DFT results

Crystal  Space group  Case  Functional  Remark  Result
amorphous Al₂O₃ film surface with an areal OH density of 7.2/nm²  -  reaction [C6H6N]* + Mo(cht)(CO)3 → [C6H6N]Mo(cht)(CO)2* + CO (Mo(cht)(CO)3 = tricarbonyl(cycloheptatriene)molybdenum) at a full inhibitor layer of aniline (bound by aniline + OH* → C6H6N* + H2O; 4.5 per nm²), less one molecule per cell,, 1.11 nm² cell  r²SCAN+rVV10  not checked against measurements; one patch of a glass that a learned potential made; the slab has a lower form  net reaction energy with reactants and products at infinite separation 1.08 eV
amorphous SiO2 with 4.1 OH per nm²  -  tricarbonyl(1,3-cyclohexadiene)ruthenium adsorbed on a full inhibitor layer of (dimethylamino)trimethylsilane (bound by SiMe3(NMe2) + H* → SiC3H9* + C2H7N; 2.8 per nm²), 1.45 nm² cell, gas at 10 Pa  transition-state theory on r²SCAN+rVV10  not checked against measurements; one patch of a glass that a learned potential made; the slab has a lower form; with estimated vibrations  log₁₀ of the equilibrium fractional surface coverage of the undissociated molecule at 250 °C, reactions excluded -9.7
formation of NiH(tmeda)Cl and BH₂Cl from Ni(tmeda)Cl₂ and BH₃ by gas-phase ligand exchange  -  tmeda: tetramethylethylenediamine  r²SCAN-D4//ωB97X-D3(BJ)  not checked against measurements; a ground state's spin is unsure  molar reaction enthalpy Δ_rH at T = 298 K 64.2 kJ mol⁻¹
unsupported 8-cation-layer HfO₂ (-101) slab cleaved from the monoclinic P21/c phase  -  bare  r²SCAN+rVV10  not checked against measurements  surface formation energy (mean of both faces) 1.85 J/m²; relative energy ΔE referenced to monoclinic P21/c bulk 500.7 meV per cation; abs(E_vac(top face) − E_vac(bottom face)) 0.01 eV
wurtzite-type GaN with scandium substituted on 25% of the cation sites  -  (0001) film at +1% biaxial strain, one quasi-random Ga36Sc12N48 cell  DFT (LDA)  not checked against measurements  unit-cell parameter a 3.271 angstrom; lattice parameter c 5.099 angstrom
LiTaO3  R3c  LiNbO3-type structure, in shear on (11-20) along [1-100], other stresses relaxed  DFT (r2SCAN)  past the first instability in r2SCAN  minimum eigenvalue of the acoustic tensor at 17.5% shear strain -2.7 GPa
the reaction MoF6* + Zn* → MoF5* + ZnF* on Mo(110)  -  -  r²SCAN+rVV10//rev-vdW-DF2  the same calculation in rev-vdW-DF2 missed its lab check; an adsorbed state has a lower form, perhaps behind a barrier; only an estimate, as no saddle converged; further bonds break past the saddle  activation energy E_a (reference: reactants adsorbed separately) 0.71 eV
NiSi2  -  B step (close-packed, with a triangular microfacet) on the (111) surface, fluorite structure, unreconstructed, terrace ending in a whole Si-Ni-Si layer, one layer high, from the vicinal (110) surface with terraces 4.4 Å wide, second lowest-energy edge termination in PBEsol at midway chemical potentials, whose least coordinated atom is Ni with 4 neighbours, with 1 fewer Si atom per period than the crystal and its terraces would have  DFT-PBEsol  the same calculation in r2SCAN+rVV10 missed its lab check  step formation energy per period at chemical potentials midway between the elemental limits 1345 meV; step energy per unit length at chemical potentials midway between the pure-element limits 352.8 meV/Å; step energy per repeat unit under Ni-rich conditions (Δμ_Ni = 0 relative to elemental Ni) 1007 meV; step energy per repeat unit under Si-rich conditions (Δμ_Si = 0 relative to elemental Si) 1683 meV